1. dimolybdenum carbide (Pbcn), ζ-Fe₂N structure, a < c < b, shear along [001] on (100), remaining stresses relaxed to zero: r2SCAN (remark: this method missed its lab check) ideal shear strength (ISS) taken as the first peak in true stress 20.9 GPa, ideal-strength-to-shear-modulus ratio 0.118